Simulation summary

hexagonal tungsten disilicide, C atom occupying a Si lattice site, sublattice concentration 1/18 by HSE (remark: doubtful: it includes the strain energy of another functional's geometry) → energy of substitution 4.07 eV
fergusonite yttrium niobate, Pb atom occupying a Nb lattice site, sublattice concentration 1/4 by SevenNet-0+D3(BJ) (machine-learned potential) → energy of substitution 7.61 eV
Ga3Se2S (P3m1), Te atom occupying a Se lattice site (site 4 of 4), sublattice concentration 1/12 by PET-OMat-S (machine-learned potential) (remark: doubtful: it includes the strain energy of another functional's geometry) → energy of substitution 0.60 eV
SnAu3Sc4 (R-3m), Ge atom occupying a Sn lattice site, sublattice concentration 1/4 by MACE-MPA-0 (machine-learned potential) → energy of substitution -0.34 eV
AlCu3Ag4 (P3m1), Cd atom occupying an Al lattice site, sublattice concentration 1/4 by r²SCAN → energy of substitution 0.45 eV
MoBi6O12 (R-3), Ge atom occupying a Bi lattice site, sublattice concentration 1/18 by GGA-PBEsol → energy of substitution 0.02 eV
ZrHfAsP (P63mc), Ti atom occupying a Zr lattice site, sublattice concentration 1/8 by r²SCAN → energy of substitution 0.72 eV
zinc-blende GaAs (F-43m), Ru substituting for Ga, 1 in 16 by MACE-MPA-0 (machine-learned potential) → energy of substitution 1.78 eV
Nb2Mo2O11 (R-3m), Ta substituting for Mo, 1 in 4 by r²SCAN+D3(BJ)-ATM → energy of substitution 0.07 eV
Zr5Ge3 (P63/mcm), Mn substituting for Zr (8-fold site), 1 in 20 by SevenNet-0 (machine-learned potential) → energy of substitution 1.36 eV
L12 Pd3Ti (Pm-3m), Zn atom occupying a Pd lattice site, sublattice concentration 1/24 by PBEsol+SOC → energy of substitution 1.04 eV
RhV3Ta4 (P4/mmm), Mo atom occupying a Ta lattice site, sublattice concentration 1/16 by PET-OMat-S (machine-learned potential) → energy of substitution 0.08 eV